the reaction CH3C(O)CHC(CH2)O* + O* → CH2C(O)CHC(CH2)O* + OH* on Ru(10-11) was studied in optB88-vdW//rev-vdW-DF2 (remark: not checked against measurements), where its reaction energy relative to isolated adsorbed species, without coadsorbate interactions equals 0.13 eV.